Task: estimate the PBEsol on HSE06 geometries result for the vacancy–Sc complex (Va_{C}–Sc_{Si}) in 4H-silicon carbide (4H phase, S = 1/2 center at the C h site and Si k site, net charge 0 e, local symmetry close to Cs).
Answer: N↑ − N↓ summed over all C atoms 0.27 electrons, N↑ − N↓ summed over all Sc atoms 0.16 electrons and N↑ − N↓ summed over all Si atoms 0.57 electrons

Task: estimate the r2SCAN+rVV10 result for polar orthorhombic (Pca21) Hf0.5Zr0.5O2 with Ti on 12.5% of the cation sites (clamped to the polar phase's (001) plane at 0% biaxial strain, in its own lowest orientation, one quasi-random Hf14Zr14Ti4O64 cell) (remark: not checked against measurements).
Answer: minimum pseudocubic lattice parameter 4.996 Å, pseudocubic lattice parameter bpc, with apc ≤ bpc ≤ cpc 5.037 Å and long-axis lattice parameter of the pseudocubic cell 5.236 Å

Q: What does DFT-HSE06 give for interstitial H near the a-La2O3/a-SiO2 interface (1.6 Å into amorphous La2O3 from interface 2, bonded to 1 La + 1 O at charge +1 and to 4 La at charge -1, EF at the VBM of amorphous La2O3, vs H2 molecules) (remark: one site in one model; includes a wider rearrangement of the stack; not converged with the cell's size; its depth differs with its charge; not checked against measurements)?
A: The formation energy of the -1 charge state is 3.03 eV.

Q: What does HSE06//r2SCAN+rVV10 give for the reaction HF(g) → HF(surface, split or whole) on diamond(111), with one H on each top C atom, after adsorbing 6.8 HF per nm² (0.88 nm² cell) (remark: r2SCAN+rVV10 missed its lab check on metals; a rebuilt layer, which a real surface needn't reach)?
A: The average reaction energy from zero to this coverage is 0.20 eV and the mean reaction energy between 4.6 nm⁻² and this coverage is -0.37 eV.

Task: estimate the HSE06 ΔSCF on r2SCAN geometries result for an In atom (with a share of the trapped electrons; neighbours O at 2.13, 2.15, 2.31 and 2.49 Å; nearest metal Zn at 2.71 Å; 1.71 Å from the defect) at an O vacancy with one H 3.9 Å away (charge -1; as H on metal; the missing O was bonded to 1 In and 3 Zn; the metals nearest to the vacant site are In at 1.7 Å, Zn at 1.8 Å, In at 2.4 Å, In at 2.5 Å and Zn at 3.2 Å) in non-crystalline In-Zn oxide of metal composition In:Zn = 1:2 (remark: not checked against measurements; a learned potential made the glass; it may ionize in a larger cell; metals trap two of the electrons, and in HSE06 such forms are almost never as stable as charge +1; includes a lasting rearrangement of the glass; without the cell's charged background, about 0.2 eV higher per unit of positive charge).
Answer: In 3d chemical shift in binding energy, referenced to the average of all In sites in the defect-free film -0.14 eV

Q: What does optB88-vdW on rev-vdW-DF2 geometries give for an ordered monolayer of the sulfonic acid C18H38O3S (R-SO3H → RSO3* + H*, R = octadecyl, H* on a surface anion) on bare tetragonal SrTiO3(001), TiO2-ended (2-molecule cell, 2.2 molecules/nm²) (remark: this kind of calculation missed its lab check; such changes were mostly too negative)?
A: The coating-induced vacuum level shift without band bending is -0.12 eV.

Q: What does LC-ωPBE-D3(BJ)/SMD//B3LYP-D4 give for Si–Si bond scission by HF2⁻ in water for the silicon model cluster Si(OH)3–SiH(SiH3)2 (1 M etchant, 3 more waters treated explicitly, associative channel) (remark: this method missed its lab check)?
A: The free energy of the product complex with respect to the isolated reactants at 25 °C is -83.1 kJ/mol.

Task: estimate the DD-RSH-CAM result for Be-site Sr (Sr_{Be}) in alpha-beryllium oxide (remark: the carriers may be the host's own).
Answer: PL band width W(300 K) for electron capture by the +1 state 0.92 eV

Task: estimate the HISS result for the oxygen vacancy near the interface between Al2O3 and In-terminated InP(001) (0.1 Å into the amorphous Al2O3 from interface 1, the upper cation-terminated (001) face of InP against Al2O3, at a site bonded to 1 Al + 2 In) (remark: one site in one model; includes a wider rearrangement of the stack; a charge may be bound only by the small cell; the same calculation in HSE06 missed its lab check).
Answer: disproportionation energy U_eff for 2 D^q → D^(q+1) + D^(q−1), q = -1 0.46 eV

Q: What does DFT-r2SCAN give for F diffusion along the coincidence interface of W(001) with TiN(001) (8:9 supercell match, relative rotation 45°, with the strain (-0.2% and -0.2%) applied to TiN) (remark: this method missed its lab check; an idealized interface)?
A: The segregation energy relative to the most stable site in bulk W (negative = favourable) is -5.18 eV.

Q: What does DFT-r2SCAN give for an O atom (bonded to 3 Ga; 2.84 Å from the defect) at an O vacancy (charge 0; the missing O was bonded to 3 Ga; nearest metals Ga at 1.7 Å, Ga at 1.7 Å, Ga at 2.1 Å, Ga at 3.1 Å and Ga at 3.2 Å) in a-Ga2O3 (remark: not checked against measurements; a learned potential made the glass; with the core hole its sign may differ)?
A: The ΔEB(O 1s, initial state) with respect to the pristine-film O average is -0.01 eV and the initial-state contribution to the O 1s binding energy shift, referenced to the same atom with no defect present is 0.04 eV.

Task: estimate the HSE06 ΔSCF result for a Si atom (bonded to 4 Si at 2.34 to 2.36 Å; 3.9 Å from the defect's centre; 3.4 Å into the Si from the interface) at a Si vacancy (charge 0; 3.4 Å into the Si from the interface) in a stack of coherent epitaxial Si0.5Ge0.5 film on Si(001) (remark: atoms' shifts narrowly missed their lab check; one small model of the interface; the frozen core made Si's shifts 12% too large in test molecules; includes this model's interface dipole).
Answer: ΔEB(Si 2p) with respect to the mean EB inside the Si0.5Ge0.5 without the defect -0.15 eV

Task: estimate the DFT-r2SCAN result for the substitutional-interstitial Mg-O pair (Mg on the Ru site) in ruthenium in P63/mmc (supercell of 96 sites, pair distance 3.91 Å, 1 shared host neighbour, O with 4 neighbouring Ru).
Answer: nearest O–Ru separation 1.88 Å

Task: estimate the optB86b-vdW on r2SCAN geometries result for Sc impurity in rhodium in Fm-3m (remark: the same calculation in r2SCAN missed its lab check on differences between solutes).
Answer: equilibrium Ea for diffusion via vacancies, from the ground-state site 3.71 eV

Q: What does ωB97M-V with measured sublimation enthalpies give for the net process consuming one WBr5(g) and 5/3 (CH3)2NNH2(g) and producing 5/3 CH3NCH2(g), 5/6 N2(g) and 5 HBr(g) per atom of solid W deposited (remark: this method missed its lab check)?
A: The change in enthalpy on reaction, ΔH, at 298 K is 0.05 eV.

Task: estimate the DFT-PBEsol result for the band of the O-C stretch of CH3 bonded to O (mixed with the Hf-O stretch of O bonded to C and Hf; the highest in wavenumber of 3 such; one mode per cell) at the reacting site before the step O-Hf(OMe)3* + H2O → O-Hf(OH)(OMe)2* + MeOH (earlier: Hf(OMe)4 monomer binds at O-H and loses OMe as MeOH) on Q³ α-cristobalite SiO2(101) surface (4.9 SiOH nm⁻²) (computational cell 1.6 nm² in area).
Answer: d_avg of the bonds involved in the stretching mode 1.395 Å